First-principles data

α-aluminum oxide in R-3c, No. 167, O self-interstitial (O_i), charge +1, spin 1/2, about C1 symmetry, nucleus: O with 4 Al at 1.87 to 2.03 Å, 3.47 Å from the atom with the most spin by HSE => net p spin on the atom (in its PAW sphere) 0.017 electrons
gallium(III) nitride, F–H complex (F_i–H_i), charge +1, spin 1/2, about C1 symmetry, nucleus: N with 1 H at 1.02 Å and 2 Ga at 1.89 to 1.90 Å, with the most spin by HSE (remark: a lower, rearranged state exists) => net p spin on the atom (in its PAW sphere) 0.550 electrons
α-quartz silicon dioxide in P3221, No. 154, Mg–F complex (Mg_Si–F_i), charge -2, spin 1/2, about C1 symmetry, nucleus: O with 2 Si at 1.59 to 1.69 Å, 2.34 Å from the atom with the most spin by HSE => net p spin on the atom (in its PAW sphere) 0.045 electrons
monoclinic hafnia, substitutional Mo on the Hf site (Mo_Hf), charge -2, spin 1, about C1 symmetry, nucleus: O with 3 Hf at 2.07 to 2.12 Å, 2.65 Å from the atom with the most spin by HSE (remark: this charge is never the stable one) => net p spin on the atom (in its PAW sphere) 0.027 electrons